Simulation summary

Calculations on nitrogen incorporated on the carbon sublattice (N_C) in rhombohedral Ni3C (substitution level 1/8) with AM05 yield a N(E) within ~0.4 eV of EF of 0.662 states/eV per atom.
With r²SCAN-L, we obtain for boron incorporated on the tellurium sublattice (B_Te) in rocksalt GaTe in Fm-3m, #225 (6.25% B doping) a N(E) within ~0.4 eV of EF of 0.353 states/eV per atom.
Calculations on FePd5Au2 in I4/mmm, #139 with HISS yield a N(E) within ~0.4 eV of EF of 0.452 states/eV per atom and a highest spin moment of any atom of 3.956 Bohr magnetons.
Calculations on Ca2Zn3InGa4 in P-4m2 with HSE06 hybrid DFT yield a N(E) within ~0.4 eV of EF of 0.263 states/eV per atom.
With HSE06 hybrid DFT, we obtain for selenium incorporated on the tellurium sublattice (Se_Te) (site 1 of 6) in TiMo3S2Te6 in P3m1, #156 (substitution level 1/24) a N(E) within ~0.4 eV of EF of 0.136 states/eV per atom.
Calculations on zirconium incorporated on the titanium sublattice (Zr_Ti) in TiAlN in I-4m2, #119 (substitution level 1/10) with DFT (PBEsol) yield a N(E) within ~0.4 eV of EF of 0.545 states/eV per atom.
Calculations on antimony incorporated on the calcium sublattice (Sb_Ca) in CaMoO3 in Pnma, #62 (25% Sb doping) with r²SCAN+SOC yield a N(E) within ~0.4 eV of EF of 0.476 states/eV per atom.
With r2SCAN meta-GGA, we obtain for cobalt incorporated on the ruthenium sublattice (Co_Ru) (next to 8 Al, 2 Ni and 4 Ru) in Ru5Ni2Al7 in P4/mmm, #123 (20% Co doping) a N(E) within ~0.4 eV of EF of 0.523 states/eV per atom, a spin polarization P close to the Fermi level of 4.52 %, a net magnetic moment of the simulation cell (spin only) of 0.450 Bohr magnetons and a highest spin moment of any atom of 0.751 Bohr magnetons.